First-principles data

1. HfPtNi2Al4 (R3m), lattice parameters set to TiPtNi2Al4 values: r²SCAN mean NN distance 2.439 angstrom, average Hf-site bond length (14 nearest neighbors) 2.852 angstrom
2. Mg2CoCuO6 (R3), on the lattice of Mg2IrCuO6: r²SCAN mean NN distance 1.925 angstrom, average Co-site bond length (6 nearest neighbors) 1.889 angstrom
3. MgZn6Se5Te2 (R3m), +1.6% biaxial strain in the (0001) plane, other dimensions held: r²SCAN mean NN distance 2.516 angstrom, shortest bond length from Te to its first coordination sphere 2.608 angstrom, maximum distance from Te to its first-shell neighbors 2.702 angstrom
4. Al2B5N4As3 (Imm2), on the lattice of Al2B5N4P3: r²SCAN mean NN distance 1.731 angstrom, average distance from the As site to its first coordination shell 1.960 angstrom
5. In4Al3N2As5 (R3m), lattice parameters set to In4Ga3N2As5 values: r²SCAN mean NN distance 2.354 angstrom, average distance from the Al site to its first coordination shell 2.342 angstrom
6. L12 TiPd3 (Pm-3m), +2.4% equibiaxial strain in (111), other strain components zero: r²SCAN mean NN distance 2.775 angstrom, shortest bond length from Pd to its first coordination sphere 2.775 angstrom, maximum distance from Pd to its first-shell neighbors 2.819 angstrom
7. Si5S6 (C2/m), uniaxially strained by +1.6% along [100], zero transverse strain: r²SCAN mean NN distance 2.339 angstrom, shortest bond length from Si to its first coordination sphere 2.325 angstrom, maximum distance from Si to its first-shell neighbors 2.824 angstrom
8. In2Ga2P3As (Pm), +1.5% equibiaxial strain in (001), other strain components zero: r²SCAN mean NN distance 2.454 angstrom, shortest bond length from P to its first coordination sphere 2.383 angstrom, maximum distance from P to its first-shell neighbors 2.575 angstrom
9. Au3Mg4 (Immm), lattice parameters set to Au3Ag4 values: r²SCAN mean NN distance 2.829 angstrom, average Mg-site bond length (12 nearest neighbors) 2.908 angstrom
10. La4SbTe3 (Cmmm), lattice parameters set to La4AsTe3 values: r²SCAN mean NN distance 3.195 angstrom, average Sb-site bond length (6 nearest neighbors) 3.177 angstrom
11. Pb2SeTe (Pmn21), lattice parameters set to Sn2SeTe values: r2SCAN+rVV10 mean NN distance 2.938 angstrom, average Pb-site bond length (3 nearest neighbors) 2.980 angstrom
12. Hf4Mn (Ibam), +1% equibiaxial strain in (001), other strain components zero: GGA-PBEsol mean NN distance 2.649 angstrom, shortest bond length from Hf to its first coordination sphere 2.569 angstrom, maximum distance from Hf to its first-shell neighbors 3.476 angstrom
13. Co4Cu5 (I4/mmm), lattice parameters set to Pd4Cu5 values: GGA-PBEsol mean NN distance 2.583 angstrom, average Co-site bond length (12 nearest neighbors) 2.629 angstrom
14. GaAl7P2As6 (Pm), +2% equibiaxial strain in (100), other strain components zero: HSE mean NN distance 2.444 angstrom, shortest bond length from Ga to its first coordination sphere 2.445 angstrom, maximum distance from Ga to its first-shell neighbors 2.511 angstrom
15. BaAl2V2O8 (P-3), on the lattice of BaAl2Zr2O8: r²SCAN mean NN distance 1.861 angstrom, average V-site bond length (4 nearest neighbors) 1.805 angstrom
16. InGa4PSb4 (I-4), lattice parameters set to InAl4PSb4 values: HSE mean NN distance 2.551 angstrom, average Ga-site bond length (4 nearest neighbors) 2.604 angstrom
17. ScGa2Al2 (I4/mmm), lattice parameters set to YbGa2Al2 values: r²SCAN mean NN distance 2.635 angstrom, average Sc-site bond length (16 nearest neighbors) 3.317 angstrom
18. MgNiGa (I4mm), lattice parameters set to MgPdGa values: GGA-PBEsol mean NN distance 2.581 angstrom, average Ni-site bond length (14 nearest neighbors) 2.905 angstrom
19. Zr4Ni (Fmmm), lattice parameters set to Nb4Ni values: r²SCAN mean NN distance 2.621 angstrom, average distance from the Zr site to its first coordination shell 2.950 angstrom
20. Ta3Pb (I-42m), -4.5% biaxial strain in the (110) plane, other dimensions held: r²SCAN mean NN distance 2.713 angstrom, shortest bond length from Ta to its first coordination sphere 2.561 angstrom, maximum distance from Ta to its first-shell neighbors 3.154 angstrom
21. germanium monosulfide (GeS) (Amm2), lattice parameters set to SnS values: r2SCAN+rVV10 mean NN distance 2.469 angstrom, average distance from the Ge site to its first coordination shell 2.521 angstrom
22. MgSc5Ni3Au3 (Imm2), lattice parameters set to MgSc5Cu3Ni3 values: r²SCAN mean NN distance 2.704 angstrom, average Au-site bond length (14 nearest neighbors) 2.933 angstrom
23. Pb3Si4C2Ge5 (R3m), lattice parameters set to Sn3Si4C2Ge5 values: r²SCAN mean NN distance 2.274 angstrom
24. Ti3S3SeTe2 (Cm), on the lattice of Mo3S3SeTe2: r2SCAN+D3(BJ) mean NN distance 2.469 angstrom, average Ti-site bond length (6 nearest neighbors) 2.537 angstrom
25. VPtAl (P63/mmc), lattice parameters set to MnPtAl values: r²SCAN mean NN distance 2.583 angstrom, average V-site bond length (14 nearest neighbors) 2.838 angstrom
26. Ce3ZnN (P4/mmm), lattice parameters set to La3ZnN values: GGA-PBEsol mean NN distance 2.551 angstrom, average distance from the Ce site to its first coordination shell 2.545 angstrom
27. Ni2GeSi (P4/nmm), +3% equibiaxial strain in (001), other strain components zero: GGA-PBEsol mean NN distance 2.326 angstrom, shortest bond length from Ge to its first coordination sphere 2.395 angstrom, maximum distance from Ge to its first-shell neighbors 2.833 angstrom
28. delta-WN (P-6m2), +6.75% shear strain between [0001] and [1-100]: r²SCAN mean NN distance 2.125 angstrom, shortest bond length from W to its first coordination sphere 2.125 angstrom, maximum distance from W to its first-shell neighbors 2.278 angstrom
29. ZrTiMo2Si2 (Pmn21), lattice parameters set to HfZrMo2Si2 values: r²SCAN mean NN distance 2.593 angstrom, average Ti-site bond length (9 nearest neighbors) 2.869 angstrom
30. Bi2O2ClBr, ultrathin sheet, biaxially strained in plane by +1%: r²SCAN mean NN distance 2.602 angstrom, height difference Δz between the highest and lowest atoms 5.453 angstrom, shortest bond length from Bi to its first coordination sphere 2.328 angstrom, maximum distance from Bi to its first-shell neighbors 2.329 angstrom
31. CdTeMoO6 (P-421m), uniaxially strained by +3% along [110], zero transverse strain: r2SCAN+rVV10 mean NN distance 1.864 angstrom, shortest bond length from Mo to its first coordination sphere 1.712 angstrom, maximum distance from Mo to its first-shell neighbors 1.883 angstrom
32. Fe3PtNi4 (Pmmm), uniaxially strained by +1% along [100], zero transverse strain: GGA-PBEsol mean NN distance 2.491 angstrom, shortest bond length from Ni to its first coordination sphere 2.479 angstrom, maximum distance from Ni to its first-shell neighbors 2.583 angstrom